Pb2CdS3 (#164); LDA; harmonic mean of the directional hole effective masses: 0.429 m_e; VRH shear modulus G: 28.85 GPa; VRH-averaged elastic modulus E: 76.66 GPa; elastic stiffness constant C11: 109.0 GPa; elastic stiffness constant C12: 56.08 GPa